{"formula": "fluorite-type cobalt disilicide", "sg": "#225", "case": "-4.5% (001) biaxial strain, out-of-plane dimension fixed", "xc": "PBEsol", "lowest zone-center optical phonon frequency (negative if imaginary) [cm⁻¹]": 374.3}
{"formula": "B20 RuGe", "sg": "#198", "xc": "PBEsol", "lowest zone-center optical phonon frequency (negative if imaginary) [cm⁻¹]": 116.7}
{"formula": "TiZn₂", "sg": "#227", "xc": "PBEsol", "lowest zone-center optical phonon frequency (negative if imaginary) [cm⁻¹]": 92.95}
{"formula": "ordered In₀.₅Ga₀.₅Sb", "sg": "#156", "xc": "PBE+D3(BJ)", "lowest zone-center optical phonon frequency (negative if imaginary) [cm⁻¹]": 58.76}
{"formula": "BaGa₂H₂", "sg": "#164", "case": "+3% uniaxial deformation along [0001]", "xc": "r2SCAN", "lowest zone-center optical phonon frequency (negative if imaginary) [cm⁻¹]": 91.84}
{"formula": "ordered Si₀.₅Ge₀.₂₅Sn₀.₂₅", "sg": "#156", "case": "under 4 GPa", "xc": "GFN1-xTB (tight binding)", "lowest zone-center optical phonon frequency (negative if imaginary) [cm⁻¹]": 26.62}
{"formula": "Pb₃ZrHf₂O₉", "sg": "#35", "xc": "MACE-MPA-0 (machine-learned potential)", "lowest zone-center optical phonon frequency (negative if imaginary) [cm⁻¹]": -59.93}
{"formula": "B2 RuAl", "sg": "Pm-3m", "case": "+0.75% biaxial strain in the (111) plane", "xc": "PET-MAD-S 1.6 (machine-learned potential)", "lowest zone-center optical phonon frequency (negative if imaginary) [cm⁻¹]": 308.0}
{"formula": "V₂MnCoBi₂", "sg": "#160", "xc": "PBE", "lowest zone-center optical phonon frequency (negative if imaginary) [cm⁻¹]": 83.07}
{"formula": "Ag₄In", "sg": "#187", "xc": "PBEsol", "lowest zone-center optical phonon frequency (negative if imaginary) [cm⁻¹]": 24.91}
{"formula": "ordered InSb₀.₂As₀.₈", "sg": "#8", "xc": "SevenNet-l3i5 (machine-learned potential)", "lowest zone-center optical phonon frequency (negative if imaginary) [cm⁻¹]": 37.13}
{"formula": "bismuth oxyselenide", "sg": "#166", "xc": "PBE+D3", "lowest zone-center optical phonon frequency (negative if imaginary) [cm⁻¹]": 38.46}
{"formula": "wurtzite Si₀.₅Ge₀.₅", "sg": "#186", "case": "[11̄00] axis strained by +2%, remaining dimensions unchanged", "xc": "PBE", "lowest zone-center optical phonon frequency (negative if imaginary) [cm⁻¹]": 68.14}
{"formula": "LuBiSc₂O₆", "sg": "#123", "xc": "PBEsol", "lowest zone-center optical phonon frequency (negative if imaginary) [cm⁻¹]": -231.1}
{"formula": "AlGaB2As4", "sg": "P-42m", "xc": "PBEsol", "lowest zone-center optical phonon frequency (negative if imaginary) [cm⁻¹]": 103.5}
{"formula": "strontium titanium trioxide", "sg": "#194", "xc": "rigid-ion Morse (force field)", "lowest zone-center optical phonon frequency (negative if imaginary) [cm⁻¹]": 37.24}